Calculated properties

Ir₂MnCr (P4/mmm, #123) | r²SCAN | shear modulus 147 GPa | tensile modulus 363 GPa | Poisson's coefficient ν 0.23 | density 15 g/cm3 | bulk modulus −V(∂P/∂V) 227 GPa | A^U 0.82
Cs2Re2S5 (R-3c) | r²SCAN+rVV10 | effective mass of electrons 2.80 m_e
AuV₂Ti (Ama2, #40) | r²SCAN | Curie–Weiss θ -976 K
Sr2CuAu6Si (R-3m) | r²SCAN | computed band-gap energy (incl. SOC) 0.00 eV